DFT results

Q: What does DFT-r2SCAN give for B₂H₈Mg (No. 22)?
A: The me* is 0.79 m₀.

Task: estimate the DFT-r2SCAN result for TiPt9Ga2 (P4/mmm).
Answer: real part ε1 of the complex permittivity for 633 nm light 14 and imaginary relative permittivity (2nk) at 633 nm 39

Q: What does DFT-r2SCAN give for Gd3TaO7 (Cmcm)?
A: The calculated smallest direct gap is 3.78 eV and the calculated Eg (with SOC) is 3.54 eV.

Q: What does DFT-r2SCAN give for GaPt₄Y₂Zn₃ (No. 115) (remark: metallic, and in good metals electrons carry most of the heat)?
A: The B/G is 5.34, the longitudinal sound velocity is 3.87 km s⁻¹, the transverse acoustic velocity is 1.50 km s⁻¹, the vm is 1.70 km s⁻¹, the θ_Debye is 193 K and the minimum lattice thermal conductivity is 0.55 W/m-K.

Task: estimate the DFT-r2SCAN result for AuNi₆Zn₅ (No. 10).
Answer: average Bader charge of Ni -0.12 e, average Bader charge of Au -0.65 e and average Bader charge of Zn 0.28 e

Task: estimate the DFT-r2SCAN result for AlAu₂Hf₂InPd₂ (No. 115).
Answer: reflectivity for light of wavelength 450 nm 40 %, reflectivity for light of wavelength 550 nm 43 %, reflectivity for light of wavelength 633 nm 51 % and reflectivity for light of wavelength 650 nm 53 %

Q: What does DFT-r2SCAN give for AlBBe (No. 216)?
A: The D(EF) is 0.013 per eV per atom.

Task: estimate the DFT-r2SCAN result for In₃Ti₃Zr₂ (No. 71).
Answer: Zr-4d N(EF) per eV per Zr atom 0.88, Ti-3d N(EF) per eV per Ti atom 0.71, In-5s N(EF) per eV per In atom 0.013 and In-5p N(EF) per eV per In atom 0.14